Computed values

[B3LYP] SrPbZrTiO6 (#25) (remark: doubtful: it includes the strain energy of another functional's geometry): ΔH_mix relative to Pb2ZrTiO6 (P4mm) and Sr2ZrTiO6 (P4mm) = 3.302 meV per atom